First-principles data

With DFT (r2SCAN), we obtain for an In atom (neighbours O at 2.04, 2.07, 2.11, 2.15 and 2.20 Å; nearest metal Ga at 3.19 Å; 4.93 Å from the defect) at an O vacancy holding one H (charge 0; as H on metal; the missing O was bonded to 2 Ga and 1 Zn; nearest metals Zn at 1.8 Å, Ga at 1.9 Å, Ga at 1.9 Å, Zn at 3.2 Å and In at 3.3 Å) in amorphous InGaZnO4 (remark: not checked against measurements; a learned potential made the glass; it may ionize in a larger cell; this method's Ga and In couplings were 30 to 70% too small in two measured radicals; the isotropic part lacks core polarization; this form is never the stable one in HSE06) a ¹¹⁵In isotropic hyperfine coupling constant of 101 MHz, a ¹¹⁵In hyperfine interaction along the principal axis of weakest coupling of 98.0 MHz, a principal value of A(¹¹⁵In) with the second-largest magnitude of 99.0 MHz and a ¹¹⁵In A-tensor principal value (largest by absolute value) of 105 MHz.